Simulation summary

1. Cs₈Fe₈SnSi₁₅O₄₈ (P1): r2SCAN+U bulk elastic modulus 39 GPa
2. LaNiSi(100) slab (P2₁3), NM calculation: DFT (r2SCAN) work function 3.4 eV
3. beta-InSe (P63/mmc), interstitial H: the study of a defect (r2SCAN+rVV10, against HSE06's band edges) defect formation energy E_f (E_F at midgap, most favorable chemical potentials) 1.78 eV
4. Zr₅Te₆ (P-3m1): r2SCAN+rVV10 formation energy -1.1 eV per atom
5. NiV₂O₆ (nickel metavanadate) (Pbam): r2SCAN+U formation energy -2.1 eV per atom
6. BaZnOTe (Cmcm): DFT (r2SCAN) mean atomic volume 24 Å3/atom
7. HgZn₃ (P6₃/mmc), face: (0 0 1): r2SCAN+rVV10 (remark: with most of the surface rearranged) mean surface energy of the equilibrium morphology 0.63 J m-2, flatness of the Wulff polyhedron 1.6, elongation of the Wulff shape 1, 5 nm particle formation energy 0.172 eV per atom, A({0001})/A_total from the Wulff construction 31 %
8. 2H-NaTaS₂(0001) slab: DFT (r2SCAN) work function 2.2 eV
9. GeSi₇ (Pmn2₁): the study of doping limits (r2SCAN, against HSE06's band edges) p-type doping limit relative to the valence band maximum -1.48 eV, E_C − E_F at the n-type doping limit -1.21 eV
10. t-lanthanum vanadate: DFT (r2SCAN) shear modulus 35 GPa, Young's modulus E 95 GPa
11. K₂LiGdH₆ (Fm-3m): r2SCAN+rVV10 formation energy -0.3 eV per atom
12. TiTaFe₄Al₂(100) slab (P4/mmm): DFT (r2SCAN) surface formation energy 2.4 J m-2
13. Pt₂Si₃ (P2₁/c): DFT (r2SCAN) mean atomic volume 16 Å3/atom
14. ThGeO (P4/nmm): DFT (r2SCAN) density ρ 8.72 g cm⁻³, formation energy with respect to competing phases 195 meV atom⁻¹, cohesive energy 6.46 eV per atom, electronic density of states at the Fermi level N(E_F) 0.17 per eV per atom
15. Y₂WC₂(10-1) slab (C2/c): DFT (r2SCAN) work function 3.1 eV
16. Hg₅Ta₂Te₂S₂ (P-3m1): DFT (r2SCAN) formation energy -0.4 eV per atom
17. Ta₁₀PdAu₉N₈ (Pmm2): DFT (r2SCAN) magnetic moment 0.0 μ_B/atom
18. LiSr₇Cu₂₄O₃₂ (Cmm2): r2SCAN+U density ρ 5.25 g cm⁻³, formation energy with respect to competing phases 46 meV atom⁻¹, electronic density of states at the Fermi level N(E_F) 0.06 per eV per atom
19. Al₂GeO₅ (C2/c): r2SCAN, under hydrostatic pressure hydrostatic bulk modulus 234 GPa
20. Ag₂MgSn₂Cl₈ (P-1): r2SCAN+rVV10 magnetic moment 0.0 μ_B/atom
21. Zr₆Hg₆C₅ (P-3m1): DFT (r2SCAN) mean atomic volume 17 Å3/atom
22. CsRbSc2Hf6N10 (Pm): DFT (r2SCAN) shear modulus 102 GPa, Young's modulus E 254 GPa
23. BaCu2SiTe4 (P3121): DFT (r2SCAN) magnetic moment 0.0 μ_B/atom
24. Cs₂Hf₁₁TaTe₈ (Cmmm): r2SCAN+rVV10 magnetic moment 0.0 μ_B/atom
25. Pt₅Ga₃(011) slab (Pmma): DFT (r2SCAN) surface formation energy 1.4 J m-2
26. K₁₆Hg₅Te₈(001) slab (P4/mmm): r2SCAN+rVV10 (remark: may be polar) surface formation energy 0.8 J m-2
27. Cs₁₅LiPd₈I₁₆Cl₃₂ (C2): HSEsol formation energy -1.2 eV per atom
28. Ag2HgSiO4 (Fmm2): DFT (r2SCAN) magnetic moment 0.0 μ_B/atom
29. CaPm30PtN30 (R-3): hybrid DFT (HSE06) (remark: 4f levels left out) theoretical band-gap energy 1.2 eV
30. Mg₁₆HfSi₇O₃₂ (P-43m): r2SCAN0 formation energy -3.1 eV per atom
31. Cs₃K₃Mg₅F₁₆ (I4mm): hybrid DFT (HSE06) theoretical minimum direct energy gap 8.74 eV
32. stannite-type Cu₂HgGeS₄: r2SCANh theoretical minimum direct energy gap 0.97 eV, density ρ 5.53 g cm⁻³, formation energy with respect to competing phases -14 meV atom⁻¹; vs lab value: density = 5.5339 g/cm³ (low-temperature tetragonal, calculated from X-ray cell); Cu2HgGeS4 (high-temperature orthorhombic, Pmn21): band gap = 1.6 eV